DFT results

crystal, case, functional, result
gaseous Al(NEtMe)3, -, PBE0-D3(BJ), "dipole moment μ 0.04 D; HOMO level -5.90 eV; theoretical HOMO-LUMO energy gap 5.63 eV; zero-point vibrational energy 873.5 kJ/mol; molar entropy under standard conditions of pressure, 298 K 578 J/(mol K); harmonic frequency of the mode with the highest IR intensity 1044 1/cm"
an isolated pair of neutral Fe and Tc atoms, "lowest electronic state found, positive if the Tc end is positive", scalar-relativistic r2SCAN, dipole moment μ at an interatomic distance of 0.25 Å -0.87 D; dipole moment μ at an interatomic distance of 0.3 Å 1.07 D; dipole moment μ at an interatomic distance of 0.35 Å 0.40 D; dipole moment μ at an interatomic distance of 0.4 Å -0.14 D; dipole moment μ at an interatomic distance of 0.45 Å -0.26 D; dipole moment μ at an interatomic distance of 0.5 Å -0.10 D
"gaseous AlC4H13N2, the monomer of Al2(C2H7N2)2(Me)4 (C2H7N2 has SMILES CN(C)[NH-])", "from the crystal with space group P-1, 1 formula unit per primitive cell, hypothetical packing copied from the Ga analogue", rev-vdW-DF2, permanent dipole moment 2.79 D; minimum harmonic wave number 29 1/cm
gaseous Cr(OH)2Cl2, -, ωB97X-D3(BJ), total dipole moment 1.85 D
gaseous Cu(CH3CH(CH3)NC(CH3)NC(CH3)CH3), -, ωB97X-D3(BJ), total dipole moment 2.29 D
gaseous [Sc(OH)3]2, -, PBE0-D3(BJ), "dipole moment μ 0.03 D; HOMO level -8.23 eV; theoretical HOMO-LUMO energy gap 7.42 eV; zero-point vibrational energy 203.9 kJ/mol; molar entropy under standard conditions of pressure, 298 K 507 J/(mol K); harmonic frequency of the mode with the highest IR intensity 4024 1/cm"
He + Co system (two neutral atoms in free space), "lowest electronic state found, positive if the Co end is positive", scalar-relativistic r2SCAN, dipole moment μ at an interatomic distance of 1.2 Å -0.56 D; dipole moment μ at an interatomic distance of 1.3 Å -1.06 D; dipole moment μ at an interatomic distance of 1.4 Å -2.26 D; dipole moment μ at an interatomic distance of 1.5 Å -2.11 D; dipole moment μ at an interatomic distance of 1.6 Å -1.94 D; dipole moment μ at an interatomic distance of 1.8 Å -1.61 D
gaseous Zn(OiPr)2, name: diisopropoxozinc, ωB97M-V without VV10//ωB97X-D3(BJ), permanent dipole moment 1.53 D
H + Au system (two neutral atoms in free space), "lowest electronic state found, positive if the Au end is positive", scalar-relativistic r2SCAN, dipole moment μ at an interatomic distance of 0.7 Å 0.62 D; dipole moment μ at an interatomic distance of 0.8 Å 0.70 D; dipole moment μ at an interatomic distance of 0.9 Å 0.79 D; dipole moment μ at an interatomic distance of 1 Å 0.89 D; dipole moment μ at an interatomic distance of 1.1 Å 0.98 D; dipole moment μ at an interatomic distance of 1.2 Å 1.05 D
Be + Mg system (two neutral atoms in free space), "lowest electronic state found, positive if the Mg end is positive", scalar-relativistic r2SCAN, dipole moment μ at an interatomic distance of 0.25 Å -2.38 D; dipole moment μ at an interatomic distance of 0.3 Å -1.22 D; dipole moment μ at an interatomic distance of 0.35 Å -1.29 D; dipole moment μ at an interatomic distance of 0.4 Å -1.13 D; dipole moment μ at an interatomic distance of 0.45 Å -0.92 D; dipole moment μ at an interatomic distance of 0.5 Å -0.71 D
Be + Nb system (two neutral atoms in free space), "lowest electronic state found, positive if the Nb end is positive", scalar-relativistic r2SCAN, dipole moment μ at an interatomic distance of 1.4 Å 2.28 D; dipole moment μ at an interatomic distance of 1.5 Å 2.52 D; dipole moment μ at an interatomic distance of 1.6 Å 3.12 D; dipole moment μ at an interatomic distance of 1.8 Å 3.07 D; dipole moment μ at an interatomic distance of 2 Å 2.47 D; dipole moment μ at an interatomic distance of 2.2 Å 1.84 D
gaseous TeMeEt, -, PBE0-D3(BJ), "dipole moment μ 1.48 D; HOMO level -5.66 eV; theoretical HOMO-LUMO energy gap 5.13 eV; zero-point vibrational energy 267.6 kJ/mol; molar entropy under standard conditions of pressure, 298 K 352 J/(mol K); harmonic frequency of the mode with the highest IR intensity 3038 1/cm"
Ru + Cs system (two neutral atoms in free space), "lowest electronic state found, positive if the Cs end is positive", scalar-relativistic r2SCAN, dipole moment μ at an interatomic distance of 2.4 Å 6.23 D
gaseous MoO2Cl(OH), name: chloro(hydroxo)dioxomolybdenum, ωB97M-V without VV10//ωB97X-D3(BJ), permanent dipole moment 2.65 D
gaseous InF3(OMe2), -, PBE0-D3(BJ), "dipole moment μ 5.47 D; HOMO level -9.63 eV; theoretical HOMO-LUMO energy gap 7.67 eV; zero-point vibrational energy 229.0 kJ/mol; molar entropy under standard conditions of pressure, 298 K 437 J/(mol K); harmonic frequency of the mode with the highest IR intensity 608 1/cm"
an isolated pair of neutral He and Be atoms, "lowest electronic state found, positive if the Be end is positive", scalar-relativistic r2SCAN, dipole moment μ at an interatomic distance of 2 Å -1.48 D; dipole moment μ at an interatomic distance of 2.2 Å -1.03 D; dipole moment μ at an interatomic distance of 2.4 Å -0.70 D; dipole moment μ at an interatomic distance of 2.6 Å -0.48 D; dipole moment μ at an interatomic distance of 2.8 Å -0.32 D; dipole moment μ at an interatomic distance of 3 Å -0.21 D